Q: What does DFT (r2SCAN) give for Ba2MgNpO6 (space group Fm-3m)?
A: The magnitude of the Np spin magnetic moment with spin-orbit coupling is 0.94 Bohr magnetons.

Q: What does r²SCAN + spin-orbit coupling give for C$_{4}$H$_{8}$CdCl$_{2}$N$_{8}$ (space group P2$_{1}$/c, No. 14)?
A: The SOC-corrected r2SCAN band gap is 4.42 eV.

Task: estimate the r²SCAN+rVV10 result for monoclinic AsBr4Ra4 (space group No. 12).
Answer: ρ × λ (worst axis) 135 ×10⁻¹⁶ Ω m²

Q: What does hybrid DFT (HSE06) give for Sr4CrTa3O12 (space group Im-3m)?
A: The calculated energy gap is 0.00 eV.

Q: What does r²SCAN+rVV10 give for U$_{3}$NaK$_{3}$S$_{8}$ (space group R$\bar{3}$m, No. 166)?
A: The effective mass of holes in the a–b plane is 5.3 m₀.

Q: What does DFT (r2SCAN) give for TaSrAsO$_{6}$ (space group P312, No. 149)?
A: The pressure derivative of the band gap is 19.7 meV/GPa, the calculated hydrostatic deformation potential of the gap (dE_g/dlnV) is -1.96 eV, the calculated change in the smallest direct energy gap per unit volumetric strain is -1.13 eV and the B is 99.3 GPa.

Q: What does r²SCAN+U give for BiMnF5 (space group C2/c)?
A: The magnitude of the Mn spin magnetic moment with spin-orbit coupling is 4.27 Bohr magnetons.

Task: estimate the r²SCAN+rVV10 result for TcBr$_{3}$ (space group P6$_{3}$/mcm, No. 193).
Answer: pressure derivative of the band gap -41.8 meV/GPa, calculated hydrostatic deformation potential of the gap (dE_g/dlnV) 0.63 eV, calculated change in the smallest direct energy gap per unit volumetric strain 0.78 eV, slope of ln(magnetic moment) vs. ln(volume) 0.23 and B 15.2 GPa

Q: What does DFT (r2SCAN) give for GaIrNb (space group P$\bar{6}$m2, No. 187)?
A: The V/N is 15.4 Å³ per atom.

Task: estimate the DFT (r2SCAN) result for SnInAuS$_{3}$ (space group Cmcm, No. 63).
Answer: hole effective mass along the b axis 0.27 m₀, m*$_{h}$,∥c 0.61 m₀ and a-axis hole effective mass 0.99 m₀

Task: estimate the DFT (r2SCAN) result for Al$_{4}$CuPd$_{3}$Ca$_{2}$ (space group P$\bar{4}$m2, No. 115).
Answer: σ$_{abs}$/V for a small spherical nanoparticle in water at λ = 400–700 nm 34 μm²/μm³ and σ$_{abs}$/V for a small spherical nanoparticle in water at λ = 700–1350 nm 2.7 μm²/μm³

Task: estimate the r²SCAN+U result for CaCrC$_{2}$O$_{6}$ (space group P$\bar{1}$, No. 2).
Answer: rigidity modulus 35.6 GPa, E-modulus 93.6 GPa, lateral contraction ratio ν 0.31, mass density 3.14 g/cc, B 75.7 GPa and universal anisotropy factor A$_{U}$ 2.3

Q: What does r²SCAN + spin-orbit coupling give for Sn$_{8}$In$_{6}$S$_{19}$ (space group P1, No. 1)?
A: The VB spin splitting is 1 meV and the spin splitting of the conduction band is 6 meV.

Q: What does DFT (r2SCAN) give for BiZnTi$_{6}$ (space group P$\bar{6}$m2, No. 187)?
A: The magnetic moment per atom is 0.04 μB/atom.

Q: What does DFT (r2SCAN) give for BiAuAg$_{6}$ (space group P$\bar{6}$m2, No. 187)?
A: The intraband plasma frequency is 5.32 eV, the v$_{F}$,rms is 9.33 ×10⁵ m/s, the product of electrical resistivity ρ and carrier mean free path λ is 17.0 ×10⁻¹⁶ Ω m², the min. plasma freq. is 5.10 eV, the ω$_{p}$,max is 5.74 eV and the ρ$_{0λ}$ along the best axis is 14.8 ×10⁻¹⁶ Ω m².

Task: estimate the DFT (r2SCAN) result for Cu2PdGeSe4 (space group I-42m).
Answer: Cu 3d orbital occupancy per atom 9.7, centre of gravity of the occupied Cu 3d states with respect to the Fermi energy -2.47 eV, Pd 4d orbital occupancy per atom 9.1, centre of gravity of the occupied Pd 4d states with respect to the Fermi energy -2.44 eV, Ge 4s orbital occupancy per atom 1.4 and centre of gravity of the occupied Ge 4s states with respect to the Fermi energy -9.75 eV

Task: estimate the DFT (r2SCAN) result for Mg$_{2}$YLa$_{5}$ (space group I4/mmm, No. 139).
Answer: V/N 33.9 Å³ per atom

Q: What does r²SCAN+U give for AuFeF$_{6}$ (space group R$\bar{3}$, No. 148)?
A: The site-averaged Fe spin moment (incl. induced contributions) is 5 Bohr magnetons and the site-averaged Au spin moment (incl. induced contributions) is 2 Bohr magnetons.

Q: What does DFT (r2SCAN) give for Ni$_{2}$BaAs$_{4}$ (space group Immm, No. 71)?
A: The avg. Bader charge (Ba) is 1.42 e, the avg. Bader charge (Ni) is -0.05 e and the avg. Bader charge (As) is -0.33 e.

Q: What does r²SCAN+rVV10 give for CrSeS (space group R3m, No. 160)?
A: The reflectance trough wavelength is 700 nm and the reflectance R(λ$_{dip}$) is 25 %.

Task: estimate the r²SCAN+rVV10 result for In$_{2}$CaTe$_{4}$ (space group I422, No. 97).
Answer: In 5s orbital occupancy per atom 1.1, occupied In 5s band centre relative to the VBM -5.70 eV, In 5p orbital occupancy per atom 1.8, Te 5s orbital occupancy per atom 1.8, occupied Te 5s band centre relative to the VBM -10.49 eV and Te 5p orbital occupancy per atom 4.6

Task: estimate the hybrid DFT (HSE06) result for β-TiBr$_{3}$.
Answer: calculated minimum direct band gap 2.39 eV

Task: estimate the r²SCAN+rVV10 result for ZnSr$_{2}$AsP (space group Cmc2$_{1}$, No. 36).
Answer: P 3p orbital occupancy per atom 4.8 and occupied P 3p band centre relative to the VBM -1.66 eV

Task: estimate the r²SCAN+rVV10 result for C3S8 (space group P-1).
Answer: average Bader volume of C 10.3 Å^3 and average Bader volume of S 24.1 Å^3

Q: What does DFT (r2SCAN) give for Al$_{6}$GaAg$_{12}$ (space group R$\bar{3}$, No. 148)?
A: The ε′(633 nm) is -17 and the ε$_{2}$ at 633 nm is 18.

Q: What does DFT (r2SCAN) give for PaCaLi$_{2}$Se$_{4}$ (space group I$\bar{4}$m2, No. 119)?
A: The E_above_hull is 21 meV/atom, the atomisation energy per atom is 4.45 eV/atom, the mass density is 5.12 g/cc and the ΔE$_{f}$ with SOC is -1.728 eV/atom.

Q: What does DFT (r2SCAN) give for PtTi$_{6}$Sb (space group Pm$\bar{3}$, No. 200)?
A: The V/N is 16.7 Å³ per atom.

Q: What does hybrid DFT (HSE06) give for Hg3Te2Cl2 (space group I213)?
A: The calculated energy gap is 2.78 eV.
Experimentally, it has a band gap of 3.0 eV.

Q: What does r²SCAN + spin-orbit coupling give for Cs4TeS (space group P4/mmm)?
A: The VB spin splitting is 0.00 meV, the linear spin-splitting coefficient for holes is 0.00 eV Å, the spin splitting of the conduction band is 0.00 meV and the conduction band spin splitting parameter α$_{c}$ is 0.00 eV Å.

Q: What does DFT (r2SCAN) give for Pt4Cu3Ga (space group I4/mmm)?
A: The V/N is 13.7 Å³ per atom.

Task: estimate the DFT (r2SCAN) result for NaTl3F6 (space group Fm-3m).
Answer: splitting of the top two valence bands 0.00 eV

Task: estimate the DFT (r2SCAN) result for Zn$_{11}$AuBa (space group C2/m, No. 12).
Answer: avg. Bader charge (Ba) 1.13 e, avg. Bader charge (Au) -0.97 e and avg. Bader charge (Zn) -0.01 e